## KY₂AgO₄ [No. 12]
GGA-PBEsol results
distance from silver to the closest atom in its first coordination shell: 2.657 angstrom
maximum first-shell Ag–neighbour separation r_max: 2.657 angstrom

## ordered Sn₀.₅Si₀.₅O₂ [No. 5], +1.2% isotropic strain within the (010) plane
PBE+D3(BJ) results
me*: 0.63 m_0

## ScN [No. 216], lattice fixed to that of InN
PET-MAD-S 1.6 (machine-learned potential) results
polycrystalline P-wave velocity: 7.242 km/s
transverse elastic wave velocity in the polycrystal: 3.909 km/s
elastic-constant Debye temperature TD: 520.0 K
experiment: unstrained ScN (Fm-3m): Debye temperature 721 K

## AuCu₂ [No. 164], under uniaxial strain of -3% in the [0001] direction, other dimensions fixed
DFT-LDA results
average DOS within approximately ±0.2 eV of the Fermi level: 0.279 states/eV per atom
average Fermi velocity: 10.69 10⁵ m/s
tension-positive uniaxial stress: -9.449 GPa

## Ba₃VMn₂O₉ [No. 166]
r²SCAN results
highest spin magnetic moment among all atomic sites: 3.310 μ_B

## AuCuCl₂ [No. 160], at 1.5 GPa
PET-MAD-S 1.6 (machine-learned potential) results
V/N: 20.5 Å³/atom

## SrMg2Al2 [Cm]
GGA-PBE results
average DOS within approximately ±0.2 eV of the Fermi level: 0.418 states/eV per atom

## rock-salt ZrN [No. 225]
GGA-PBE results
D(EF): 0.346 states/eV per atom
average Fermi velocity: 10.00 10⁵ m/s

## ordered CrSe₀.₅Te₀.₅ [No. 164]
HSE results
calculated electronic band gap: 0.00 eV

## CaCu2O2 [I41/amd], +2.25% shear strain between [110] and [001]
PET-OMAD-S (machine-learned potential) results
strain energy per atom: 0.449 meV per atom
stress in shear: 0.521 GPa

## GaAl [Cmmm]
PET-OMAD-S (machine-learned potential) results
V/N: 16.7 Å³/atom

## delafossite CuYO₂ [No. 166]
vdW-DF-cx results
remark: doubtful
me*: 0.67 m_0

## BaSrZrTiO6 [Pmm2], -1.5% uniaxial strain along [001]
HSE results
calculated minimum direct energy gap: 3.986 eV

## GeSc₂SeTe₃ [No. 44], at 1.5 GPa
HSE results
calculated minimum direct energy gap: 0.826 eV

## Cu₃Sn [No. 59], at 9 GPa
DFT-LDA results
average DOS within approximately ±0.2 eV of the Fermi level: 0.261 states/eV per atom

## VW₂MoSi₈ [No. 10], -2% isotropic strain within the (010) plane
r²SCAN results
V/N: 12.8 Å³/atom

## IrCu [No. 187]
GGA-PBE results
remark: without LO-TO splitting
ω_max(Γ): 232 cm⁻¹

## Mg₃HgSTe₃ [No. 25], +1% [100] uniaxial strain
GGA-PBEsol results
V/N: 30.9 Å³/atom

## ordered Hf₀.₅Ti₀.₅Ge [No. 11], lattice fixed to that of HfTiSi₂
PBEsol+D3(BJ) results
D(EF): 0.176 states/eV per atom

## PbSe [No. 63]
vdW-DF-cx results
G_Hill: 14.51 GPa
VRH-averaged elastic modulus E: 38.85 GPa
total energy with respect to the NaCl-type structure: 50.03 meV per atom
νH: 0.339
experiment: PbSe (Fm-3m): Young's modulus 64.8 GPa, Poisson's ratio 0.28; PbSe (clausthalite, Fm-3m): shear modulus 25.9 GPa

## ordered Sc₀.₅In₀.₅N [No. 12]
DFT-LDA results
remark: doubtful: it includes the strain energy of another functional's geometry
ΔEf: -1.14 eV/atom

## SrYZnTaO₆ [No. 216]
GGA-PBE results
ΔEf: -2.60 eV/atom

## HfSn3S2Se6 [P3m1], +1.6% biaxial strain in the (0001) plane, other dimensions held
DFT-LDA results
direction-averaged hole mass mh (harmonic mean): 0.539 m_0
strain energy per atom: 5.555 meV per atom
avg. in-plane stress (+ = tension): 2.262 GPa

## NaTa₃O₈ [No. 59], +2.4% [010] uniaxial strain
GGA-PBEsol results
a-axis length: 3.786 angstrom
b-axis length: 8.975 angstrom
lattice parameter c: 10.18 angstrom
D_calc: 6.660 g/cm³
mean nearest-neighbor separation: 1.905 angstrom
distance from tantalum to the closest atom in its first coordination shell: 1.772 angstrom